Formula, Symmetry, System, Functional, Remark, Result
MgZrCo2, Fm-3m, "biaxially strained by +4.5% in the (110) plane, cell otherwise fixed", PET-OMat-S (machine-learned potential), -, "energy relative to the unstrained cell 48.47 meV/atom; mean in-plane stress, positive in tension 10.54 GPa"
Lu6O3N2, C2/m, -0.75% (100) biaxial strain, PET-MAD-S 1.6 (machine-learned potential), -, "energy relative to the unstrained cell 1.506 meV/atom; mean in-plane stress, positive in tension -2.265 GPa"
C4H12Br4FeAs, F-43m, applied [001]–[110] shear of +1.5%, MACE-MPA-0+D3(BJ) (machine-learned potential), -, energy relative to the unstrained cell 0.071 meV/atom; shear stress 0.097 GPa
rock-salt TlCl, Fm-3m, +1% (110) biaxial strain, AM05, -, "energy relative to the unstrained cell 0.629 meV/atom; mean in-plane stress, positive in tension 0.293 GPa"
KGaGeO4, I-4, -1% uniaxial deformation along [110], PBEsol, -, "energy relative to the unstrained cell 0.359 meV/atom; uniaxial stress, positive in tension -0.625 GPa"
Nb2V2PdIn, Cmm2, -0.8% uniaxial deformation along [010], SevenNet-l3i5 (machine-learned potential), doubtful: it relaxed to a cell whose proportions differ from the given one's by over 8%, "energy relative to the unstrained cell 0.312 meV/atom; uniaxial stress, positive in tension -0.756 GPa"
XeF4, I4/m, applied [001]–[110] shear of +1.5%, r2SCAN+D3(BJ), -, energy relative to the unstrained cell 0.058 meV/atom; shear stress 0.081 GPa
LiCo2IO6, R3, -0.75% (10-10) biaxial strain, CHGNet 0.3.0 (machine-learned potential), "doubtful: the cells may differ in a second way, such as a distortion that only some of them made, so their differences needn't come from the stated change", "energy relative to the unstrained cell 0.638 meV/atom; mean in-plane stress, positive in tension -1.297 GPa"
C, R-3m, applied [1-100]–[11-20] shear of +1.2%, BEEF-vdW, doubtful: the cell may not be fully relaxed, energy relative to the unstrained cell 1.749 meV/atom; shear stress 4.803 GPa
HfZrIr2Co2In2, P-4m2, -1.6% (001) biaxial strain, r2SCAN, doubtful, energy relative to the unstrained cell 5.772 meV/atom
stannite Cu2CdGeSe4, I-42m, "-4.5% biaxial strain in the (100) plane, other dimensions held", PBEsol+D3(BJ), -, "energy relative to the unstrained cell 46.09 meV/atom; mean in-plane stress, positive in tension -7.567 GPa"
Hf2NbAl, Cmcm, -3% uniaxial deformation along [001], MACE-MPA-0 (machine-learned potential), -, "energy relative to the unstrained cell 8.795 meV/atom; uniaxial stress, positive in tension -4.935 GPa"
Co3Al2, P4/mmm, +1.5% (001) biaxial strain, PBEsol, -, "energy relative to the unstrained cell 3.191 meV/atom; mean in-plane stress, positive in tension 2.990 GPa"
Li7TaO6, R3, applied [11-20]–[1-100] shear of +4.5%, PET-MAD-S 1.6+D3(BJ) (machine-learned potential), -, energy relative to the unstrained cell 3.245 meV/atom; shear stress 2.556 GPa
ZrRh4Ga3, R-3m, -1% (0001) biaxial strain, PET-MAD-S 1.6 (machine-learned potential), -, "energy relative to the unstrained cell 2.381 meV/atom; mean in-plane stress, positive in tension -2.603 GPa"
SrNbF6, Fm-3m, -2.4% uniaxial strain along [110], PET-OMat-S (machine-learned potential), -, "energy relative to the unstrained cell 0.769 meV/atom; uniaxial stress, positive in tension -0.453 GPa"
Ca2Au5Al2, P4/mmm, -1% (100) biaxial strain, SevenNet-l3i5 (machine-learned potential), -, "energy relative to the unstrained cell 0.776 meV/atom; mean in-plane stress, positive in tension -0.635 GPa"
LuCuO2, R-3m, -2.4% uniaxial deformation along [1-100], r2SCAN, -, "energy relative to the unstrained cell 4.694 meV/atom; uniaxial stress, positive in tension -3.875 GPa"
vysotskite (PdS), P42/m, -1.2% uniaxial deformation along [100], BEEF-vdW, -, "energy relative to the unstrained cell 0.755 meV/atom; uniaxial stress, positive in tension -1.080 GPa"
WS2, -, "isolated sheet, isotropic in-plane strain of +1%", PBEsol, -, "energy relative to the unstrained cell 2.983 meV/atom; mean in-plane stress, positive in tension 1.792 N/m"
Cr2Mn, C2/m, +3% (010) biaxial strain, PET-OMat-S (machine-learned potential), -, "energy relative to the unstrained cell 20.84 meV/atom; mean in-plane stress, positive in tension 9.732 GPa"
PdSiTe, Pca21, +1% (100) biaxial strain, SevenNet-l3i5 (machine-learned potential), -, "energy relative to the unstrained cell 1.026 meV/atom; mean in-plane stress, positive in tension 0.767 GPa"
CaCdCu4O6, Pmm2, +1% biaxial strain in the (001) plane, PET-MAD-S 1.6 (machine-learned potential), -, "energy relative to the unstrained cell 1.481 meV/atom; mean in-plane stress, positive in tension 1.977 GPa"
Ga4P2AsSb, P3m1, +3% biaxial strain in the (0001) plane, SevenNet-l3i5 (machine-learned potential), -, "energy relative to the unstrained cell 14.92 meV/atom; mean in-plane stress, positive in tension 3.208 GPa"